A15 Zr3Sn, W_Zr defect, site fraction 1/24 | WC (remark: doubtful: it includes the strain energy of another functional's geometry) | substitution energy 1.34 eV
IrCoSi2 (space group P21, no. 4) | PBEsol | formation energy -0.67 eV per atom
BiSbTe3 (space group P2/m, no. 10), atomically thin sheet, 2-layer stack | HSE06@PBE | electron affinity 4.17 eV
rhombohedral chromium tribromide | r2SCAN | magnetic moment 0.75 μB per atom; vs lab value: saturation moment per atom = 0.75 μB (BiI3 type, saturation magnetization, easy axis c)